| Formula | Space group | System | Theory | Calculated min. direct gap [eV] | measured |
|---|---|---|---|---|---|
| W₂MoO₉ | Cmmm | -2% biaxial strain in the (001) plane | HSE06@PBE | 2.729 | - |
| willemite-II Si3N4 | I-43d | -3% uniaxial strain along [001] | PBE | 4.179 | unstrained Si3N4 (γ, spinel, Fd-3m): band gap 5.05 eV |